Simulation summary

At the PBE level, a neutral vacancy on the N sublattice in Fe3N (P6322) (supercell size: 24 atoms) shows a density of states within about 0.4 eV of the Fermi level of 0.936 states/eV per atom, a spin polarisation near the Fermi level of -38.71 %, a net spin moment of the cell of 38.26 μB and a largest spin moment on one atom of 2.502 μB. According to rev-vdW-DF2, neutral antisite Se on the Pt sublattice in PtSeTe (P3m1) (supercell size: 27 atoms) has a density of states within about 0.4 eV of the Fermi level of 0.381 states/eV per atom. According to LDA (VWN), Co3Zn2 (P3m1) has a density of states within about 0.4 eV of the Fermi level of 0.907 states/eV per atom, a spin polarisation near the Fermi level of -35.77 % and a largest spin moment on one atom of 1.513 μB. According to r2SCAN, a neutral V-on-Ti antisite in TiVO4 (P-421m) (24-atom cell) has a density of states within about 0.4 eV of the Fermi level of 0.318 states/eV per atom, a spin polarisation near the Fermi level of 99.31 %, a net spin moment of the cell of 5 μB and a largest spin moment on one atom of 1.176 μB. At the LAK level, Zn incorporated on the Cr sublattice in Nb2CrCo3 (P63/mmc) (25% Zn substitution) shows a density of states within about 0.4 eV of the Fermi level of 1.043 states/eV per atom. At the PBE level, neutral antisite Ge on the Sn sublattice (next to 4 Ge) in Sn2Ge5Si (R3m) (supercell size: 32 atoms) shows a density of states within about 0.4 eV of the Fermi level of 0.093 states/eV per atom. According to LDA, a neutral Pt vacancy in YPtCu4 (F-43m) (24-atom cell) has a density of states within about 0.4 eV of the Fermi level of 0.466 states/eV per atom. At the SCAN level, Ga2AlPSb2 (P3m1) shows a density of states within about 0.4 eV of the Fermi level of 0.048 states/eV per atom.